v2-sregTM run on orthorhombic barium calcium sulfide Ba2CaS3 (Immm) finished: harmonic mean of the directional hole effective masses = 0.622 m0
DFT-PBEsol run on monoclinic Cu2S2SiTe2Zn (C2) finished: bulk modulus B0 = 72 GPa
PET-OMAD-S (machine-learned potential) run on tetragonal Sc2AgGa intermetallic (P4/mmm) finished: bulk modulus B0 = 84 GPa
DFT-PBEsol run on Ag3Rh (P63/mmc) finished: phonon-induced electrical resistivity parallel to the basal plane at room temperature = 11.88 micro-ohm cm, e-ph resistivity at room temperature (I ∥ c) = 26.68 micro-ohm cm, electron-phonon interaction constant lambda = 0.168, electronic mean free path at room temperature = 14.92 nm